Sr7CaMn4Sb4O24 [I-4, tetragonal]
functional: HSE
energy of formation: -2.28 eV per atom

layered perovskite Sr2MoO4 (110) [I4/mmm, tetragonal]
functional: GGA-PBEsol
surface energy: 1.22 J/m²

VCrGeC (0001) [P-3m1, trigonal], no spin
functional: GGA-PBEsol
surface energy: 2.25 J/m²

cubic spinel ZnGa2O4
functional: r²SCAN
density: 6.15 g/cm³
cohesive energy: 4.62 eV/atom
observed: density 6.1544 g/cm³

Ag2Zn2Al intermetallic [C2/c, monoclinic], (20-1) slab
functional: r²SCAN
adsorption energy of whole CO2 in r2SCAN: -0.47 eV

ScCu6Si2 [P4/mmm]
functional: r²SCAN
bulk modulus: 140 GPa

NbIn31P32 (niobium indium phosphide) [P-43m, cubic]
functional: r²SCAN
energy of formation: -0.36 eV per atom

SrSn3O2F10 [C2/m, monoclinic]
functional: r2SCAN+rVV10
net moment: 0.00 μB per atom

La2(CN2)3 [C2/c], (310) surface
functional: r²SCAN
surface energy: 0.70 J/m²

In5Te (indium telluride) [Cm, monoclinic]
functional: r2SCAN+rVV10
elongation of the equilibrium shape: 1.08
flatness of the equilibrium shape: 1.08
share of the equilibrium shape on its main form of face: 57 %
mean surface energy of the equilibrium shape: 0.377 J/m²
formation energy of a 5 nm particle: 0.010 eV per atom
sphericity of the equilibrium shape: 0.86

CaAl2O4 [P21], (10-1) surface
functional: the study of adsorption in HSE06 (starting from r2SCAN's structures)
adsorption energy of NH3 by HSE06: -1.16 eV

ZrInSn intermetallic [Cmcm, orthorhombic], (010) slab
functional: r²SCAN
surface energy: 0.97 J/m²